Computed values

| Formula | System | Functional | Remark | Shortest Ru(adsorbate)–Ru(surface) bond length [Å] | Nearest surface Ru distance from adsorbate C [Å] | Nearest surface Ru distance from adsorbate O [Å] | Longest Ru–C bond in the adsorbed species [Å] | Longest C-C bond length in the adsorbate [Å] | Ru–O bond length in the adsorbate [Å] |
|---|---|---|---|---|---|---|---|---|---|
| Ru(dmbd)(CO)3 adsorbed on Ru(0001) | dmbd: 2,3-dimethylbutadiene | rev-vdW-DF2 | a ligand is bound by another atom than usual; some starts fell apart, so it may be short-lived | 2.61 | 2.04 | 2.25 | 2.35 | 1.51 | 2.30 |